Computed values

| Crystal | Case | Functional | q$_{Hirshfeld}$(Cr) [e] | net charge on each F atom from Hirshfeld population analysis [e] | Hirshfeld spin density on Cr | Integrated spin density on each F atom (Hirshfeld partitioning) |
|---|---|---|---|---|---|---|
| gaseous CrF2⁺ | quartet, cation of: chromium difluoride | ωB97X-D3(BJ) | 1.31 | -0.16 | 2.92 | 0.04 |